Y7Ge6Se20 (P2/m) / r2SCAN+rVV10 / formation energy per atom -1.23 eV per atom
tetragonal AsNb (I4$_{1}$md) / r²SCAN / modulus of rigidity (G) 97 GPa / Young's modulus 245 GPa
cubic Ho$_{2}$O$_{7}$Pb$_{2}$ (Fd$\bar{3}$m) / r²SCAN / mass per unit volume 9.47 g/cm^3 / decomposition energy ΔE$_{d}$ (compound minus competing phases) -17 meV per atom
rhombohedral Ba$_{2}$Cs$_{2}$O$_{4}$Sr (R$\bar{3}$m) / r2SCAN+rVV10 / mass per unit volume 5.51 g/cm^3 / decomposition energy ΔE$_{d}$ (compound minus competing phases) 26 meV per atom / cohesive energy 4.46 eV per atom
hexagonal B$_{8}$Bi$_{2}$Sc$_{3}$Zr$_{2}$ (P$\bar{6}$m2) / r²SCAN / magnetic moment 0.00 μB per atom
tetragonal ordered Mg$_{0.75}$Zn$_{0.25}$Te (I$\bar{4}$2m) / r2SCAN+rVV10 / mean atomic volume 32.0 Å3/atom
SnO2 (P-3m1), (0001) surface / r2SCAN+rVV10 / surface energy σ 0.17 J m-2
monoclinic Au$_{3}$Ba$_{10}$I$_{17}$ (P2$_{1}$/m) / r2SCAN+rVV10 / magnetic moment 0.00 μB per atom
tetragonal Ir$_{3}$NiSi$_{2}$ (P$\bar{4}$m2), (111) face, without spin polarization / r²SCAN / surface energy σ 2.19 J m-2
cubic Be$_{4}$PoTe$_{3}$ (P$\bar{4}$3m), (331) face / r2SCAN+rVV10 / surface energy σ 0.69 J m-2
orthorhombic Co$_{3}$HfScSi$_{3}$Zr (Pna2$_{1}$) / r²SCAN / mass per unit volume 7.26 g/cm^3 / decomposition energy ΔE$_{d}$ (compound minus competing phases) 2 meV per atom / cohesive energy 5.72 eV per atom / density of states at the Fermi level 0.39 per eV per atom
tetragonal BaMg$_{8}$P$_{32}$Si$_{16}$Zn$_{7}$ (P$\bar{4}$) / LAK / magnetic moment 0.00 μB per atom
monoclinic RbAsS6 (P2_1/m) / r2SCAN+rVV10 / magnetic moment 0.00 μB per atom
monoclinic Bi$_{3}$Cl$_{10}$O$_{10}$Y$_{7}$ (Pm) / r²SCAN / magnetic moment 0.00 μB per atom
orthorhombic BaO$_{6}$Ta$_{2}$ (Pbam), H$_{\mathrm{i}}$ center / derived from HSE06, and from the study of a defect (r2SCAN, against HSE06's band edges) / energy of formation of singly positively charged hydrogen with the Fermi energy at the hydrogen donor level 1.79 eV
monoclinic F$_{2}$Ga$_{6}$O$_{10}$Sn (C2/m) / G0W0 from r2SCAN / calculated QP gap at the G0W0 level 4.53 eV
orthorhombic AlCuTh$_{2}$ (Amm2) / r²SCAN / formation energy per atom -0.20 eV per atom
RhIr4 (I4/m) / GGA-PBEsol / mass per unit volume 20.79 g/cm^3 / decomposition energy ΔE$_{d}$ (compound minus competing phases) 0 meV per atom / density of states at the Fermi level 1.00 per eV per atom
monoclinic Mo$_{5}$OsSi$_{12}$ (C2/m) / r²SCAN / mass per unit volume 7.00 g/cm^3 / decomposition energy ΔE$_{d}$ (compound minus competing phases) 73 meV per atom / cohesive energy 5.53 eV per atom / density of states at the Fermi level 0.19 per eV per atom
tetragonal C$_{2}$RuTh (P4$_{1}$), (111) face / r²SCAN / surface energy σ 1.51 J m-2
orthorhombic Nd$_{2}$O$_{5}$Sr$_{2}$ (Cmcm) / r²SCAN / mass per unit volume 5.96 g/cm^3 / decomposition energy ΔE$_{d}$ (compound minus competing phases) 44 meV per atom
tetragonal Al$_{4}$Fe$_{5}$ (I4/mmm) / r²SCAN / minimum anti-site pair energy -0.16 eV
orthorhombic AlNOZn (Pmn2$_{1}$), Be$_{\mathrm{Al}}$ center / the study of a defect (r2SCAN, against HSE06's band edges, with one trapped carrier's self-interaction removed) / formation energy of the dopant with the Fermi level at midgap 2.30 eV
Co3GeSi2 (P21) / r²SCAN / mean atomic volume 11.0 Å3/atom
tetragonal As$_{2}$Be$_{4}$Te$_{3}$Zn$_{2}$ (I$\bar{4}$m2) / r²SCAN / modulus of rigidity (G) 45 GPa / Young's modulus 109 GPa
cubic Co$_{2}$NZr$_{4}$ (Fd$\bar{3}$m) / r²SCAN / magnetic moment 0.00 μB per atom
monoclinic Ni$_{3}$Pd$_{4}$ (C2/m), (112) face / r²SCAN / surface energy σ 1.56 J m-2
rhombohedral CoLa (R$\bar{3}$m) / r²SCAN / mass per unit volume 6.38 g/cm^3 / cohesive energy 4.35 eV per atom / density of states at the Fermi level 0.698 per eV per atom
half-Heusler RuTeZr, (110) face / RPBE (remark: on (110), nearest to Ru) / final-state energy E$_{FS}$ for N$_{2}$ dissociation (adjacent fragments, RPBE) 1.50 eV
orthorhombic NiBaO2 (Pnma) / HSE / calculated direct gap E$_{g}$^dir 3.24 eV / calculated E$_{g}$^SOC 3.16 eV
trigonal Br$_{9}$CaCs$_{3}$Sn$_{2}$ (P$\bar{3}$c1) / r2SCAN+rVV10 / mass per unit volume 4.11 g/cm^3 / decomposition energy ΔE$_{d}$ (compound minus competing phases) 13 meV per atom / cohesive energy 3.30 eV per atom
InPaN2 (R-3m) / r²SCAN / mass per unit volume 8.57 g/cm^3 / decomposition energy ΔE$_{d}$ (compound minus competing phases) 323 meV per atom / cohesive energy 5.57 eV per atom